DFT results

According to DFT-HSE06, the tantalum interstitial in gallium arsenide (GaAs) has a minimum Ta–Ga interatomic distance in charge state +2 of 2.66 angstrom, a minimum Ta–Ga interatomic distance in charge state +1 of 2.54 angstrom and a minimum Ta–Ga interatomic distance in charge state 0 of 2.52 angstrom.